RPBE + transition-state theory with a kT/h prefactor gives O vacancy close to the Si(001)/SiO2 interface (1.3 Å into the amorphous SiO2 from interface 1, total charge 0, reaction: Si-Si + HF → Si-F + H-Si) (remark: one path at one site in one model; not checked against measurements) a lg(k_f/s⁻¹), ZPE-corrected, at 125 °C of -3.3, a lg(k_f/s⁻¹), ZPE-corrected, at 400 °C of 3.5, a log10 of the ZPE-corrected reverse rate constant in s⁻¹ at 125 °C of -21.0 and a log10 of the ZPE-corrected reverse rate constant in s⁻¹ at 400 °C of -6.9.